Computed values

B10 Ca3 Mn2 (space group P2/m) by DFT (r2SCAN) -> volume 10.3 Å³ per atom
lithium hexachlorozirconate (space group P-31m) by DFT (r2SCAN) -> volume 21.9 Å³ per atom
Ga1 Ge2 Li4 Ni3 (space group R3m) by DFT (r2SCAN) -> volume 12.4 Å³ per atom
Ni7Ga9 (space group R3) by DFT (PBE) -> volume 13.2 Å³ per atom